First-principles data

Q: What does r²SCAN on r²SCAN+rVV10 geometries give for a surface W atom (bonded to 10 W, and to Cl of the adsorbate; level with the adsorbate-free surface's top heavy atom; one of 2 alike) beside reacted SiCl2 (split into ClSi (on W) and Cl (on W)) on pristine W(110) (adsorbate coverage of 0.88 per nm²) (remark: other products may be lower)?
A: The Bader effective charge of tungsten in the ground state is 0.14 e, the Bader charge on W in the core-hole state, including the charge of the hole is -0.43 e and the full span of initial-state W 4f7/2 XPS shifts within the set of like atoms (highest − lowest) is 0.07 eV.